{"formula": "NaCaAsO4", "sg": "I-4", "xc": "r2SCAN", "electron effective mass [electron masses]": 0.52}
{"formula": "AlNi4Sb", "sg": "F-43m", "xc": "LDA", "volume [Å³ per atom]": 12.4}